{"compound": "Ni/Si-terminated NiSi(111) with O at the transition state for inward diffusion", "system": "axes b < a < c, the most weakly bound atom of an adsorbed layer of 10.4 O atoms/nm² (8 per cell), with the others left on the surface, between its most stable site on the surface and that up to 2.15 Å deep", "method": "rev-vdW-DF2", "remark": "the layer reconstructs the surface, and other reconstructions may be lower; the saddle leads to a state with another adatom moved", "frozen-host vibration frequency of the oxygen atom for the softer of its two modes transverse to the path [cm^-1]": 355, "ν⊥(O) (higher of two modes perpendicular to the path, fixed host) [cm^-1]": 656}
{"compound": "subsurface O interstitial at the Si-terminated CoSi2(111) surface", "system": "least strongly bound atom of the O adlayer (10.1 nm⁻², 5 per cell), lowest-energy site at a depth of 2.58 to 5.16 Å, other adatoms remaining on the surface", "method": "rev-vdW-DF2", "remark": "the layer reconstructs the surface, and other reconstructions may be lower; metastable, as a structure with a displaced host atom lies lower", "lowest of the three vibrational frequencies of O (host atoms fixed) [cm^-1]": 275, "wavenumber ν̃ of the second highest of three localised oxygen vibrations in a static lattice [cm^-1]": 618, "O local vibrational mode (LVM) frequency, highest of three, host frozen [cm^-1]": 705}
{"compound": "surface-bound O atom on the Al-terminated Al3Ta(110) slab", "system": "O coverage 1.4 atoms/nm², lowest-energy site", "method": "rev-vdW-DF2", "lowest of the three vibrational frequencies of O (host atoms fixed) [cm^-1]": 254, "wavenumber ν̃ of the second highest of three localised oxygen vibrations in a static lattice [cm^-1]": 436, "O local vibrational mode (LVM) frequency, highest of three, host frozen [cm^-1]": 599}
{"compound": "an extra O atom in amorphous TaC", "system": "in one cell, at the highest saddle of the easiest endless path, with nearby atoms Ta 1.89, Ta 2.03, C 2.30 Å away", "method": "r2SCAN", "remark": "a learned potential made the glass; no mode is imaginary here, as the unstable one also moves the host", "lowest of the three O vibrational frequencies with host atoms fixed [cm^-1]": 169, "frozen-host O vibrational frequency ν2 (second of three in ascending order) [cm^-1]": 404, "ν_max of the three O modes (host fixed) [cm^-1]": 701}
{"compound": "subsurface O_i below the stepped Ir(211) surface", "system": "least strongly bound atom of the O adlayer (9.6 nm⁻², 7 per cell), lowest-energy site at a depth of 2.15 to 4.3 Å, other adatoms remaining on the surface", "method": "rev-vdW-DF2", "lowest of the three vibrational frequencies of O (host atoms fixed) [cm^-1]": 624, "wavenumber ν̃ of the second highest of three localised oxygen vibrations in a static lattice [cm^-1]": 626, "O local vibrational mode (LVM) frequency, highest of three, host frozen [cm^-1]": 631}
{"compound": "the transition state for diffusion of O into the Al-terminated γ-TiAl(110) surface", "system": "indices of the four-atom cell, 1.5 O atoms/nm², between its most stable site up to 2.15 Å deep and that 2.15 to 5 Å deep", "method": "rev-vdW-DF2", "frozen-host vibration frequency of the oxygen atom for the softer of its two modes transverse to the path [cm^-1]": 402, "ν⊥(O) (higher of two modes perpendicular to the path, fixed host) [cm^-1]": 418}
{"compound": "subsurface O interstitial in Ru(0001)", "system": "adsorbate density 5.2 O nm⁻² (3/cell), lowest-energy subsurface position of the weakest-bound atom for depths down to 2.15 Å, remaining adsorbates on the surface", "method": "rev-vdW-DF2", "lowest of the three vibrational frequencies of O (host atoms fixed) [cm^-1]": 534, "wavenumber ν̃ of the second highest of three localised oxygen vibrations in a static lattice [cm^-1]": 553, "O local vibrational mode (LVM) frequency, highest of three, host frozen [cm^-1]": 709}
{"compound": "Rh(111) with O at the transition state for inward diffusion", "system": "O overlayer of areal density 5.3 nm⁻² (3 atoms per cell), most weakly held atom between its optimal sites on the surface and no more than 2.15 Å beneath it, remainder left adsorbed", "method": "rev-vdW-DF2", "frozen-host vibration frequency of the oxygen atom for the softer of its two modes transverse to the path [cm^-1]": 611, "ν⊥(O) (higher of two modes perpendicular to the path, fixed host) [cm^-1]": 682}
{"compound": "added oxygen atom in amorphous Ta50N32O18", "system": "single cell, lowest-energy site, Ta neighbors at 1.95, 2.05, 2.19 and 2.44 Å", "method": "r2SCAN", "remark": "a learned potential made the glass", "lowest of the three O vibrational frequencies with host atoms fixed [cm^-1]": 310, "frozen-host O vibrational frequency ν2 (second of three in ascending order) [cm^-1]": 422, "ν_max of the three O modes (host fixed) [cm^-1]": 693}
{"compound": "added oxygen atom in amorphous Ru70Ta30", "system": "in one cell, at the most stable site, with nearby atoms Ta 2.10, Ta 2.16, Ta 2.16, Ta 2.18, Ru 2.28 Å away", "method": "r2SCAN", "remark": "a most stable site has a host atom moved to another place, and a lower one may have been missed; a learned potential made the glass", "lowest of the three O vibrational frequencies with host atoms fixed [cm^-1]": 356, "frozen-host O vibrational frequency ν2 (second of three in ascending order) [cm^-1]": 420, "ν_max of the three O modes (host fixed) [cm^-1]": 475}
{"compound": "atomic O on the Al-terminated Al3Ti(110) surface", "system": "the most weakly bound atom of an adsorbed layer of 5.7 O atoms/nm² (4 per cell), with the others left on the surface, most stable site", "method": "rev-vdW-DF2", "remark": "metastable, as a structure with another adatom moved lies lower", "lowest of the three vibrational frequencies of O (host atoms fixed) [cm^-1]": 369, "wavenumber ν̃ of the second highest of three localised oxygen vibrations in a static lattice [cm^-1]": 499, "O local vibrational mode (LVM) frequency, highest of three, host frozen [cm^-1]": 539}
{"compound": "the transition state for diffusion of O into the Si-terminated tetragonal MoSi2(112) surface", "system": "the most weakly bound atom of an adsorbed layer of 4.8 O atoms/nm² (4 per cell), with the others left on the surface, between its most stable site on the surface and that up to 2.15 Å deep", "method": "rev-vdW-DF2", "frozen-host vibration frequency of the oxygen atom for the softer of its two modes transverse to the path [cm^-1]": 462, "ν⊥(O) (higher of two modes perpendicular to the path, fixed host) [cm^-1]": 587}